1. aqueous oxidation of the Si-Si bond of Si(OH)-Si under the dimer of a nine-atom cage cut from Si(100) and capped with H (a cluster model of silicon) by peracetic acid, 3 further explicit waters, etchant at 1 mol/L, multistep oxidation: ωB97M-V/C-PCM//B3LYP-D4 (remark: this method missed its lab check; the change with temperature is unreliable) lg(k/s⁻¹) per bond from Eyring theory at 80 °C and c(etchant) = 1 mol/L -2.4
2. oxidative reaction between the HO2⁻ ion and the Si–H bond of Si(SiH3)F2–H (a molecular model of silicon) in aqueous medium, 3 further explicit waters, etchant at 1 mol/L, multistep oxidation: PBE0-D3(BJ)/SMD//B3LYP-D4 (remark: this method missed its lab check; the change with temperature is unreliable) lg(k/s⁻¹) per bond from Eyring theory at 80 °C and c(etchant) = 1 mol/L 5.3
3. aqueous-phase Si–N bond breaking by HF in silicon nitride modeled by the Si(NH2)2F-NHSiH3 cluster, 3 further explicit waters, etchant at 1 mol/L, associative path: ωB97M-V/C-PCM//B3LYP-D4 (remark: this method missed its lab check; the change with temperature is unreliable; probably overstates the barrier, as another protonated group would leave first; another path, with a much lower barrier, may be taken instead; ωB97M-V's Si-N barriers are far below those from measured etch rates) lg(k/s⁻¹) per bond from Eyring theory at 80 °C and c(etchant) = 1 mol/L 4.2
4. aqueous cleavage of the Si-O bond of SiF2-O in the ring SiF2O(SiH2O)4 (a cluster model of SiO2) by F⁻, 3 further explicit waters, etchant at 1 mol/L, associative path: ωB97M-V/C-PCM//B3LYP-D4 (remark: this method missed its lab check; the change with temperature is unreliable) lg(k/s⁻¹) per bond from Eyring theory at 80 °C and c(etchant) = 1 mol/L 5.1
5. Ge(GeH3)(OH)2-GeH3 + HOCl reaction in water (Ge–Ge bond oxidation, Ge cluster model), 3 further explicit waters, etchant at 1 mol/L, multistep oxidation: ωB97M-V/C-PCM//B3LYP-D4 (remark: this method missed its lab check; the change with temperature is unreliable; B3LYP-D4 and ωB97M-V disagree, so the saddle may be misplaced; ωB97M-V's barriers for Ge and SiGe are far above those from measured etch rates) lg(k/s⁻¹) per bond from Eyring theory at 80 °C and c(etchant) = 1 mol/L -4.3
6. aqueous cleavage of the Hf-O bond of Hf(OH)3-OTi(OH)3 (a cluster model of doped or mixed HfO2) by HF2⁻, 3 further explicit waters, etchant at 1 mol/L, a path on which the metal first binds the new group: r2SCAN-D4/SMD//B3LYP-D4 (remark: this method missed its lab check; the change with temperature is unreliable; another path, with a much lower barrier, may be taken instead; the metal has fewer neighbors than in many solids, so may react far more easily than its film; the metal may hold too few waters; ωB97M-V's barriers on metals are below measured ones; forms with a further bridge, which can be much lower, were left out) lg(k/s⁻¹) per bond from Eyring theory at 80 °C and c(etchant) = 1 mol/L 3.4
7. Al–O bond cleavage in the Al silicate cluster model [Al(OH)3-OSi(OH)3]⁻ by OH⁻ in aqueous solution, 3 further explicit waters, etchant at 1 mol/L, hydrolysis: PBE0-D3(BJ)/SMD//B3LYP-D4 (remark: this method missed its lab check; the change with temperature is unreliable; continuum solvation is poor at so high a charge; the metal has fewer neighbors than in many solids, so may react far more easily than its film; the metal may hold too few waters; ωB97M-V's barriers on metals are below measured ones; forms with a further bridge, which can be much lower, were left out) lg(k/s⁻¹) per bond from Eyring theory at 80 °C and c(etchant) = 1 mol/L 4.7
8. B-O cleavage by aqueous OH⁻ etchant in a B(OH)2-OSi(OH)3 cluster model of BSG (borosilicate glass), 3 further explicit waters, etchant at 1 mol/L, associative path: ωB97M-V/C-PCM//B3LYP-D4 (remark: this method missed its lab check; the change with temperature is unreliable) lg(k/s⁻¹) per bond from Eyring theory at 80 °C and c(etchant) = 1 mol/L 5.8
9. the aqueous cleavage of the Ge-Si bond of Ge(SiH3)(OH)2-SiH3 (a cluster model of SiGe) by H2F3⁻, 3 further explicit waters, etchant at 1 mol/L, direct path with no adduct: PBE0-D3(BJ)/SMD//B3LYP-D4 (remark: this method missed its lab check; the change with temperature is unreliable; ωB97M-V's barriers for Ge and SiGe are far above those from measured etch rates) lg(k/s⁻¹) per bond from Eyring theory at 80 °C and c(etchant) = 1 mol/L -9.1
10. Si–O bond cleavage in Si(OH)3-OSi(OH)3 (SiO2 cluster model) by HO2⁻ in aqueous solution with the anion's O–O bond left intact, 3 further explicit waters, etchant at 1 mol/L, associative path: LC-ωPBE-D3(BJ)/SMD//B3LYP-D4 (remark: this method missed its lab check; the change with temperature is unreliable) lg(k/s⁻¹) per bond from Eyring theory at 80 °C and c(etchant) = 1 mol/L 3.4
11. the aqueous cleavage of the Ga-P bond of Ga(OH)2(H2O)-PH2 (a cluster model of GaP) by acetic acid, 3 further explicit waters, etchant at 1 mol/L, a path on which the metal first binds the new group: LC-ωPBE-D3(BJ)/SMD//B3LYP-D4 (remark: this method missed its lab check; the change with temperature is unreliable; the metal has fewer neighbors than in many solids, so may react far more easily than its film; the metal may hold too few waters; ωB97M-V's barriers on metals are below measured ones) lg(k/s⁻¹) per bond from Eyring theory at 80 °C and c(etchant) = 1 mol/L 4.1
12. the aqueous oxidation of the Ge-Ge bond of GeH(GeH3)(SiH3)-GeH3 (a cluster model of SiGe) by peracetic acid, 3 further explicit waters, etchant at 1 mol/L, one-step oxidation: LC-ωPBE-D3(BJ)/SMD//B3LYP-D4 (remark: this method missed its lab check; the change with temperature is unreliable; B3LYP-D4 and ωB97M-V disagree, so the saddle may be misplaced; ωB97M-V's barriers for Ge and SiGe are far above those from measured etch rates) lg(k/s⁻¹) per bond from Eyring theory at 80 °C and c(etchant) = 1 mol/L -15.5
13. Ga–As bond scission in Ga(OH)2(H2O)-AsH2, a molecular model of GaAs, via acidic hydrolysis with H3O⁺ in water, 4 further explicit waters, etchant at 1 mol/L, hydrolysis: r2SCAN-D4/SMD//B3LYP-D4 (remark: this method missed its lab check; the change with temperature is unreliable; the metal has fewer neighbors than in many solids, so may react far more easily than its film; the metal may hold too few waters; ωB97M-V's barriers on metals are below measured ones) lg(k/s⁻¹) per bond from Eyring theory at 80 °C and c(etchant) = 1 mol/L 3.5, lg(k/s⁻¹) per bond from Eyring theory at 160 °C and c(etchant) = 1 mol/L 5.2
14. Si(OSiH3)2Cl–OSiH3 + H2O (aqueous Si–O cleavage, SiO2 cluster model), 3 further explicit waters, in pure water, associative path: PBE0-D3(BJ)/SMD//B3LYP-D4 (remark: this method missed its lab check; the change with temperature is unreliable) log₁₀(k_TST/s⁻¹) per bond (pure H₂O, 80 °C) 1.7, log₁₀(k_TST/s⁻¹) per bond (pure H₂O, 160 °C) 2.0
15. Ge–H bond cleavage by F⁻ in the germanium cluster model Ge(GeH3)3–H in aqueous solution, 3 further explicit waters, etchant at 1 mol/L, direct path with no adduct: PBE0-D3(BJ)/SMD//B3LYP-D4 (remark: this method missed its lab check; the change with temperature is unreliable; ωB97M-V's barriers for Ge and SiGe are far above those from measured etch rates) lg(k/s⁻¹) per bond from Eyring theory at 80 °C and c(etchant) = 1 mol/L -13.7
16. hydrolytic scission by liquid water of the silicon–nitrogen bond in SiH2(NH2)-NHSiH3 (a cluster representing hydrogen-rich nitride or polysilazane), 3 further explicit waters, in pure water, associative path: LC-ωPBE-D3(BJ)/SMD//B3LYP-D4 (remark: this method missed its lab check; the change with temperature is unreliable; ωB97M-V's Si-N barriers are far below those from measured etch rates) log₁₀(k_TST/s⁻¹) per bond (pure H₂O, 80 °C) -0.2, log₁₀(k_TST/s⁻¹) per bond (pure H₂O, 160 °C) 0.7